[DD-r2SCAN] baddeleyite (zirconia), cadmium dopant on a zirconium site (CdZr), ground-state configuration in each charge state (remark: not checked against measurements): Ω_rel at q = 0 = 7.1 Å^3, rate of change of formation energy with (001) in-plane biaxial tensile strain at charge 0 = -158 meV/%, formation energy change per unit tensile strain under [100] uniaxial stress, defect charge 0 = -78 meV/%
[ωB97M-V//PBE0-D3(BJ)] gas-phase reaction CH3NCH2 → CH2NCH2 + H (remark: not checked against measurements): reaction enthalpy at 298 K = 366.8 kJ/mol
[PBEsol] monoclinic (P21/c) HfO2 with Te on 3.12% of the cation sites, stress-free, one quasi-random Hf31TeO64 cell (remark: not checked against measurements): mean high-frequency relative permittivity = 5.03
[ωB97X-D3(BJ)] gaseous InMe2(CH2Ph), name: (benzyl)dimethylindium: zero-point vibrational energy = 5.162 eV
[r2SCAN+rVV10] 3-atom Cu cluster adsorbed on H-passivated Si(100)-2×1, one H bonded to every dimer atom, lowest-energy 3D or upright configuration: shortest Cu-Cu bond length in the cluster = 2.28 Å, shortest bond length to surface H = 1.62 Å, q_B(cluster) = -0.04 e, net Hirshfeld spin moment of the cluster = 0.3 Bohr magnetons, cluster–support adhesion energy, E_adh (gas-phase cluster fixed in the adsorbed geometry as reference, positive for binding) = 3.43 eV
[ωB97M-V/C-PCM//B3LYP-D4] aqueous cleavage of the Si-As bond of Si(OH)3-AsH2 (a cluster model of arsenic-doped silicon) by water, alt. to lowest path found, associative mechanism, pure H₂O, 3 additional explicit H₂O (remark: this method missed its lab check): ΔG‡(25 °C, largest rise from reactants or any earlier minimum) = 72.0 kJ/mol
[r2SCAN+rVV10] bare monoclinic HfO2(-111), O atom (bonded to C, and to Hf of the surface; one of 2 alike) of intact adsorbed CO2, coverage 0.76 per nm²: oxygen–carbon bond length = 1.26 Å, bond length between adsorbate O and surface Hf = 2.27 Å, Δz above the uppermost heavy atom of the adsorbate-free surface = 1.1 Å
[transition-state theory on optB88-vdW//r2SCAN+rVV10] amorphous Si3N4 with 4.3 NH2 and 4.3 NH per nm², TiCl4 adsorbed on a full inhibitor layer of acetic acid (bound by AcOH + NH2* → C2H3O2* + NH3; 4.3 per nm²), 1.16 nm² cell, gas at 10 Pa (remark: not checked against measurements; one patch of a glass that a learned potential made; the slab has a lower form; with estimated vibrations): log10 of the equilibrium fractional coverage of the molecular (non-dissociated) precursor state at 250 °C, ignoring its reactions = -3.0
[HSE06 + Boltzmann transport with a constant mean free path] Ni2B (dinickel boride) (I4/mcm), r2SCAN-optimized geometry (remark: the same calculation in r2SCAN missed its lab check): apparent Hall density at T = 295 K based on the magnitude of the average R_H = 20.8 ×10²² cm⁻³, Hall mobility per nm of mean free path at 295 K = 0.389 cm2/V·s
[PBEsol on rescaled r2SCAN geometries] MoSi2 (I4/mmm), free-standing 1.13 nm thick (110) film, 5 atomic layers, with 5.6 N atoms/nm² adsorbed in an ordered layer on the top face, 300 K, current along [1-1-1] (remark: not checked against measurements): ballistic conductance per unit width for a Fermi level shift of -0.2 eV = 3.23 G₀/nm, ballistic conductance per unit width for a Fermi level shift of -0.1 eV = 3.50 G₀/nm, ballistic conductance per unit width for a Fermi level shift of +0.1 eV = 4.38 G₀/nm, ballistic conductance per unit width for a Fermi level shift of +0.2 eV = 4.21 G₀/nm
[transition-state theory on rev-vdW-DF2//r2SCAN+rVV10] bare molybdenum(110), reaction InMe3 → InCH3* + CH3* + CH3* (in which further bonds part too; InMe3 = trimethylindium), 1.12 nm² supercell, gas pressure 10 Pa (remark: this method missed its lab check on sticking probabilities; an upper limit; no saddle was found; other bonds change too): log₁₀ of the net reaction rate per surface site (s⁻¹) at 150 °C, side reactions ignored = 4.3, log₁₀ of the net reaction rate per surface site (s⁻¹) at 250 °C, side reactions ignored = 4.3, log₁₀ of the net reaction rate per surface site (s⁻¹) at 350 °C, side reactions ignored = 4.2, log₁₀ of the net reaction rate per surface site (s⁻¹) at 450 °C, side reactions ignored = 4.2
[transition-state theory on rev-vdW-DF2//r2SCAN+rVV10] bare Ru(0001), reaction HfI4 → HfI3* + I* at a full inhibitor layer of butanal (bound by butanal → C4H7O* + ½ H2; 3.8 per nm²), 1.57 nm² cell, gas at 10 Pa (remark: not checked against measurements; from a constrained structure, not a true saddle; the inhibitors move aside, over an unknown barrier; the rate leaves out the wait in a deeper state, so may be far too fast; the top may be a constrained point on the way into the layer; with estimated vibrations): log₁₀ of the net reaction rate per surface site (s⁻¹) at 150 °C, side reactions ignored = -0.5, log₁₀ of the net reaction rate per surface site (s⁻¹) at 250 °C, side reactions ignored = -0.8, log₁₀ of the net reaction rate per surface site (s⁻¹) at 350 °C, side reactions ignored = -1.0
[rev-vdW-DF2] atomic O adsorbed on Ru/Si-terminated CsCl-type RuSi(110): net Bader charge of the adsorbate = -1.30 e, ΔΦ (after minus before adsorption) at one adsorbate per 0.97 nm² = 0.10 eV, maximum harmonic vibrational wavenumber of the adsorbate = 631 cm-1
[HSE06 ΔSCF] Si(001) with an overlayer of Si4O5N2, Si atom (bonded to 2 O at 1.63 to 1.65 Å and 2 Si at 2.39 to 2.50 Å; 2.7 Å from the defect's centre; 0.5 Å into the Si from the interface) at interstitial H (charge -1; 0.7 Å into the Si from the interface) in a stack (remark: atoms' shifts narrowly missed their lab check; one small model of the interface; the frozen core made Si's shifts 12% too large in test molecules): Si 2p core-level shift relative to the mean binding energy inside defect-free Si = 1.41 eV
[r2SCAN+rVV10] adsorbed aluminum cluster of 4 atoms on clean GaN(10-10), lowest-energy 3D or upright configuration: shortest Al-Al bond length in the cluster = 2.46 Å, shortest bond length to surface N = 1.84 Å, q_B(cluster) = 2.25 e, net Hirshfeld spin moment of the cluster = 0.0 Bohr magnetons, cluster–support adhesion energy, E_adh (gas-phase cluster fixed in the adsorbed geometry as reference, positive for binding) = 6.67 eV
[a collision-limit estimate on CCSD(T)//PBE0-D3(BJ)] gas-phase reaction Ti(MeCp)(NMe2)3 → Ti(MeCp)(NMe2)2 + NMe2 (remark: not checked against measurements): log₁₀ of the upper-bound high-pressure-limit rate coefficient in s⁻¹ at 200 °C = -12.6, log₁₀ of the upper-bound high-pressure-limit rate coefficient in s⁻¹ at 300 °C = -6.9, log₁₀ of the upper-bound high-pressure-limit rate coefficient in s⁻¹ at 400 °C = -2.9
[r2SCAN+rVV10] Si-doped m-Hf0.5Zr0.5O2 (P21/c), 6.25 cat% Si, ε_xx = ε_yy = +3% referred to the polar phase's (001) plane, this phase's own lowest-energy orientation, one SQS realization, Hf15Zr15Si2O64: CN_eff(Si) = 4.0, mean bond length at Si sites = 1.670 Å, CN_eff(Hf) = 6.4, mean bond length at Hf sites = 2.125 Å, CN_eff(Zr) = 6.5, mean bond length at Zr sites = 2.140 Å
[RPBE ΔSCF on r2SCAN+rVV10 geometries] NiAl(110) (clean surface), surface Al atom (bonded to 6 Ni and 2 Al, and to F of the adsorbate; 0.2 Å above the adsorbate-free surface's top heavy atom; one of 2 alike) beside intact adsorbed TaF5, surface coverage 1.08 nm⁻² (remark: its lab check passed, but had no case like this; its calibration, in a metal, may not carry over): Al 2p3/2 binding energy (referenced to the Fermi level, calibrated to one measured line) = 72.99 eV
[r2SCAN+rVV10] AlMe2Cl adsorbed on Ir(111), with a quarter layer of O in fcc hollows (2×2), 0.98 intact molecules per nm² (remark: not checked against measurements; at best metastable, as a reacted form is lower in r2SCAN+rVV10): adsorption energy relative to ½ [AlMe2Cl]2 = -1.47 eV
[ωB97M-V/SMD//B3LYP-D4 with no outer waters and a literature proton hydration energy] aqueous equilibrium [CdF3(H2O)2]⁻ ⇌ [CdF3(OH)]²⁻ + H2O + H⁺ (remark: this method missed its lab check; the method's mean absolute error on like measurements is 4.1 log units): dissociation constant (pKa, 25 °C) = 12.1, standard free energy of reaction (ΔG°_r, 25 °C) = 69.3 kJ/mol
[LC-ωPBE-D3(BJ)/SMD//B3LYP-D4] HF2⁻ pathway for Si–N cleavage of the SiO_xN_y model cluster Si(NHSiH3)(OSiH3)(OH)-NHSiH3 in water, 3 additional explicit water molecules, 1 M etchant, associative pathway, not the lowest path found (remark: this method missed its lab check; ωB97M-V's Si-N barriers are far below those from measured etch rates): ΔG‡(25 °C, largest rise from reactants or any earlier minimum) = 51.0 kJ/mol
[harmonic transition-state theory on rev-vdW-DF2] F atom transfer from adsorbed SiH2F to the Si-terminated Mo5Si3(110) surface, leaving SiH2* (remark: this method missed its lab check on barriers): base-10 logarithm of the forward reaction rate constant in s⁻¹ at 200 °C = 0.7, base-10 logarithm of the forward reaction rate constant in s⁻¹ at 300 °C = 2.7, base-10 logarithm of the forward reaction rate constant in s⁻¹ at 400 °C = 4.2, log10 of the reverse rate coefficient in s⁻¹ per surface site at 300 °C, for unit coverages of the reacting species = 7.2
[PBE0-D3(BJ) on r2SCAN+rVV10 geometries] hydrogenated amorphous silicon carbonitride (SiCN:H) with 39% H (modelled as Si36N22C28H54), reaction Si-H + H2S → Si-SH + H2 of one molecule with one Si-H bond, at one 1.5 Å bond picked for a low product, with the attacked Si bonded to 1 H, 1 N and 2 C, and the leaving H to 1 Si (remark: the glass is a bond-switching model): calculated E_LUMO − E_HOMO at Γ for the starting cell without the molecule = 5.49 eV, calculated E_g (supercell, Γ, pre-reaction complex) = 5.45 eV, calculated E_g(Γ) at the transition state = 4.79 eV, calculated product-state energy gap of the cell at the Gamma point = 5.55 eV
[HSE06] h-boron nitride (P63/mmc), tungsten interstitial defect (W_{i}) (remark: a lower state may be missing; spin-orbit coupling matters here, and is left out; less sure for a partly filled d or f shell; the host's gap may be too narrow; this method missed its lab check): charge-state transition level (2+/+) referenced to the VBM = 1.19 eV, charge-state transition level (2+/+) under the CBM = 4.33 eV, charge-state transition level (+/0) referenced to the VBM = 2.79 eV, charge-state transition level (+/0) under the CBM = 2.73 eV